DFT results

| compound | case | functional | remark | result |
|---|---|---|---|---|
| amorphous SiO2 with 4.1 OH per nm² | reaction [C8H10O2Si]H* + RuO4 → [C8H10O2Si]ORuO2(OH)* at a full inhibitor layer of trimethoxy(phenyl)silane (bound by SiPh(OMe)3 + H* → SiC8H11O2* + CH4O; 2.1 per nm²), less one molecule per cell,, 1.45 nm² cell, gas at 10 Pa | transition-state theory on optB88-vdW//r²SCAN+rVV10 | not checked against measurements; a lower path may exist; one patch of a glass that a learned potential made; the reference layer relaxed to a lower form; the slab has a lower form; with estimated vibrations | base-10 logarithm of the per-site net rate in s⁻¹ at 150 °C, assuming no competing reactions -4.4; base-10 logarithm of the per-site net rate in s⁻¹ at 250 °C, assuming no competing reactions -3.5; base-10 logarithm of the per-site net rate in s⁻¹ at 350 °C, assuming no competing reactions -2.9 |
| vapor-phase ligand metathesis of TaBr5 with SiCl4 giving TaBr4Cl and SiBrCl3 | - | PBE0-D3(BJ)//ωB97X-D3(BJ) | not checked against measurements | heat of reaction ΔH at 298 K 4.0 kJ mol⁻¹ |
| lanthanum and tungsten co-doped HfO2, monoclinic P21/c polymorph, 6.25% and 3.12% of cation sites respectively | 0 GPa, Hf29La2WO64 quasirandom supercell, single configuration | DFT (PBEsol) | not checked against measurements | energy relative to the polar o-phase (Pca2_1) -38.8 meV per formula unit |
| amorphous multicomponent oxide with In, Ga and Zn cations in a mole ratio of 3:2:1 | O atom (bonded to 3 In; 3.01 Å from the defect) at an O vacancy (charge 0; the missing O was bonded to 2 In and 1 Ga; nearest metals In at 1.7 Å, In at 1.8 Å, Ga at 2.4 Å, In at 3.0 Å and Ga at 3.4 Å) | DFT (r2SCAN) | not checked against measurements; a learned potential made the glass; with the core hole its sign may differ | initial-state oxygen 1s core-electron binding energy minus its mean value in the film without defects -0.21 eV; initial-state O 1s core-level shift (CLS) from the same atom's binding energy in the pristine structure -0.19 eV |